DFT results

crystal  space group  functional  result
La2AuNi2  Immm  r2SCAN+rVV10  density of states within about 0.2 eV of the Fermi level 0.788 states/eV per atom
Au4CuIn  P3m1  PBEsol+D3(BJ)  calculated band gap 0.00 eV